{"formula": "hafnium nickel aluminum germanide (Hf3NiAl3Ge2)", "sg": "P-62m", "xc": "DFT (r2SCAN)", "colour CIELAB (L*)": 77, "colour CIELAB (a*)": 1, "colour CIELAB (b*)": 4, "colour CIELAB (C*)": 4}
{"formula": "Co-Ni-Pd compound CoNiPd2", "sg": "P4/mmm", "xc": "DFT (r2SCAN)", "colour CIELAB (L*)": 87, "colour CIELAB (a*)": -1, "colour CIELAB (b*)": 6, "colour CIELAB (C*)": 6}
{"formula": "TiW3", "sg": "P4/mmm", "xc": "DFT (r2SCAN)", "colour CIELAB (L*)": 80, "colour CIELAB (a*)": 1, "colour CIELAB (b*)": 4, "colour CIELAB (C*)": 4}
{"formula": "barium gallium silicide (Ba2GaSi)", "sg": "Amm2", "xc": "DFT (r2SCAN)", "colour CIELAB (L*)": 70, "colour CIELAB (a*)": 1, "colour CIELAB (b*)": -3, "colour CIELAB (C*)": 4}
{"formula": "yttrium cobalt aluminum germanide (Y3CoAl3Ge2)", "sg": "P-62m", "xc": "DFT (r2SCAN)", "colour CIELAB (L*)": 76, "colour CIELAB (a*)": -1, "colour CIELAB (b*)": 0.00, "colour CIELAB (C*)": 1}
{"formula": "Mg-Ir-Ag-In compound Mg3IrAg2In3", "sg": "P-62m", "xc": "DFT (r2SCAN)", "colour CIELAB (L*)": 85, "colour CIELAB (a*)": 4, "colour CIELAB (b*)": 1, "colour CIELAB (C*)": 4}
{"formula": "Ir2Ga9", "sg": "Pc", "xc": "DFT (r2SCAN)", "colour CIELAB (L*)": 80, "colour CIELAB (a*)": 1, "colour CIELAB (b*)": -2, "colour CIELAB (C*)": 2}
{"formula": "yttrium zinc selenide (Y4ZnSe3)", "sg": "Pm-3m", "xc": "DFT (r2SCAN)", "colour CIELAB (L*)": 61, "colour CIELAB (a*)": 13, "colour CIELAB (b*)": -2, "colour CIELAB (C*)": 13}
{"formula": "lanthanum rhodium germanide (La3Rh7Ge2)", "sg": "R-3m", "xc": "DFT (r2SCAN)", "colour CIELAB (L*)": 81, "colour CIELAB (a*)": 1, "colour CIELAB (b*)": 5, "colour CIELAB (C*)": 5}
{"formula": "Zr-Nb-Mo-Ir compound ZrNbMoIr", "sg": "F-43m", "xc": "DFT (r2SCAN)", "colour CIELAB (L*)": 83, "colour CIELAB (a*)": -4, "colour CIELAB (b*)": -2, "colour CIELAB (C*)": 4}
{"formula": "Sr2YMg9", "sg": "R-3m", "xc": "DFT (r2SCAN)", "colour CIELAB (L*)": 83, "colour CIELAB (a*)": 1, "colour CIELAB (b*)": -1, "colour CIELAB (C*)": 1}
{"formula": "Sr2ZrPt7Ge3", "sg": "I-4m2", "xc": "DFT (r2SCAN)", "colour CIELAB (L*)": 79, "colour CIELAB (a*)": -2, "colour CIELAB (b*)": 4, "colour CIELAB (C*)": 5}